With LAK, we obtain for a (010) slab of Sc4AlN5 [Immm] (6.7 Å slab) (remark: doubtful: it includes the strain energy of another functional's geometry) a surface energy γ of 1.19 J/m².